We ran SevenNet-0 (machine-learned potential) on HfZrNb3CN4 (Imm2) and found that its enthalpy of formation is -1.16 eV/atom.

Experimentally, bulk In2O3 (cubic, Ia-3) has a band gap of 2.8 eV (direct). When a (100)-oriented surface of indium oxide (Pbcn, No. 60) (film thickness 15.9 Å) is calculated with HSE06@PBE, the calculated min. direct gap is 2.240 eV.

We ran PBEsol on a Cu_Zn center (site 2 of 4) in MgZn2O3 (Cm, No. 8) (1 in every 12 substituted) and found that its net spin magnetization integrated over the cell is 0.999 μ_B and its maximum spin magnetic moment on a single atom is 0.580 μ_B.

When Y2Pt2SnGe (P-4m2, No. 115) is calculated with r²SCAN, the electronic density of states near the Fermi level (within about 0.4 eV) is 0.869 states/eV per atom and the enthalpy of mixing ΔH_mix from the F-43m end members YPtSn and YPtGe is 13.32 meV per atom.

When a (110)-oriented surface of beta-lutetium pyrosilicate (film thickness 10.7 Å) is calculated with PBE, the valence band maximum below the vacuum level is 6.54 eV.

When a (10-10)-oriented surface of MgAu2Al (P6_3/mmc, No. 194) (film thickness 3.8 Å) is calculated with PBE, the surface energy is 1.17 J/m2.

We ran PBE on TaGeSi (P3_212, No. 153) and found that its electronic density of states near the Fermi level (within about 0.2 eV) is 0.354 states/eV per atom.

We ran PBE+D3 on the (100) surface of GaAl4As5 (I-4) (4.5 Å film) (remark: doubtful: the gap is so narrow that the bands may be crossed or inverted) and found that its calculated band gap is 0.07 eV.

When the (11-20) surface of GaAlNAs (P3m1) (9.0 Å film) is calculated with r²SCAN (remark: doubtful: it includes the strain energy of another functional's geometry), the surface energy is 0.15 J/m2.

We ran PET-OMat-S (machine-learned potential) on Sc5InN6 (C2/m, No. 12) and found that its bulk modulus K is 187 GPa.

We ran rev-vdW-DF2 on an As_Te center (site 2 of 3) in WMoSeTe3 (P3m1, No. 156) (1 in every 12 substituted) and found that its unit-cell parameter a is 3.467 Å, its unit-cell edge length c is 13.67 Å, its mean distance between the dopant and its 3 nearest neighbours is 2.556 Å and its relative change in volume per atom is -1.510 %.

We ran PBE on a (11-20) surface slab of rhodium (t ≈ 8 Å, outermost Rh atoms replaced with Pd) and found that its electronic density of states near the Fermi level (within about 0.2 eV) is 1.942 states/eV per atom.